First-principles data

## parallel-plate capacitor of wurtzite-type Al<sub>0.67</sub>Sc<sub>0.33</sub>N(0001) with both Al(111) plates grounded, 8 cation planes thick, ordered alloy with zigzag chains of the rarer cation, fcc Al strained to fit the film, abrupt single-domain model, with 1 N removed and 1 O added for each outermost cation at its top interface, polarized toward the top interface
PBEsol with a finer k-mesh on r²SCAN+rVV10 geometries results
remark: not checked against measurements; an electrode reconstructed; an electrode reconstructed in the reference capacitor; includes any change in the interface's reconstruction
energy change from the stoichiometric interface (relative to N2 and O2 at 0 K, uncorrected): -2.13 eV per N replaced